Simulation summary

1. MnFe2Co2Ni7 (Amm2): MEAM (force field) average volume per atom 11.3 Å3/atom